With r2SCAN + spin-orbit coupling, we obtain for holes in KAlH4P4O14 [#2] a Seebeck coefficient at 900 K (doping 1e+18 per cm³) of 811 μV/K, a Seebeck coefficient at 900 K (doping 1e+19 per cm³) of 613 μV/K, a Seebeck coefficient at 900 K (doping 1e+20 per cm³) of 414 μV/K and a Seebeck coefficient at 900 K (doping 1e+21 per cm³) of 214 μV/K. Calculations on SrV4O9 (strontium vanadium oxide) [#85] (at T = 600 K) with r2SCAN+U yield a median speed (heat carriers along the best direction) of 2.7 km/s and a median lifetime (heat carriers along the best direction) of 6.6 ps. With r²SCAN, we obtain for spinel trizirconium tetranitride a rms displacement along one axis at 0 K (Zr) of 0.034 Å and a rms displacement along one axis at 0 K (N) of 0.053 Å. Calculations on Sc2ZrN3 [Immm] with r²SCAN yield a volume of 12 Å³ per atom. With r²SCAN, we obtain for half-Heusler yttrium palladium bismuthide [#216] (at T = 300 K) a frequency below which heat is carried in 100 nm grains (50%) of 61 cm-1 and a frequency below which heat is carried in 100 nm grains (90%) of 110 cm-1. With r²SCAN, we obtain for MgGaCrS4 (magnesium gallium chromium sulfide) [#74] (remark: without LO-TO splitting) a highest zone-center phonon of 389 cm⁻¹. Calculations on InGaAs2 [I-42d] with r2SCAN+rVV10 and r2SCAN yield a strongest infrared line of 251 cm-1, a strongest infrared line's intensity of 298 km/mol, a total infrared intensity of 819 km/mol and a highest polar longitudinal frequency of 275 cm-1. In the lab, Ga0.5In0.5As (alloy, F-43m) shows a zone-centre LO phonon of 33.8 meV, or 273 cm⁻¹ (film, 300 K, GaAs-like mode, infrared reflection). With r²SCAN, we obtain for MgBeSn2P4 (magnesium beryllium tin phosphide) [#82] an elastic constant (C11) of 103 GPa, an elastic constant (C12) of 52.4 GPa, an elastic constant (C13) of 52.5 GPa, an elastic constant (C33) of 113 GPa, an elastic constant (C44) of 50.8 GPa and an elastic constant (C66) of 50.9 GPa. With r²SCAN, we obtain for wurtzite-stannite Cu2MnSiSe4 an isochoric specific heat at 298 K of 0.353 J/(g K). Calculations on Bi2TiO5 (bismuth titanium oxide) [#36] with r²SCAN yield an isochoric specific heat at 298 K of 0.295 J/(g K). With HSE06 + spin-orbit coupling, we obtain for holes in γ-InSe [R3m] a Seebeck coefficient at 300 K (doping 1e+18 per cm³) of 420 μV/K, a Seebeck coefficient at 300 K (doping 1e+19 per cm³) of 228 μV/K, a Seebeck coefficient at 300 K (doping 1e+20 per cm³) of 78 μV/K and a Seebeck coefficient at 300 K (doping 1e+21 per cm³) of 19 μV/K. Calculations on iron monoxide (FeO) [#12] with r2SCAN+U yield a magnetic moment of 0.0 μB per atom.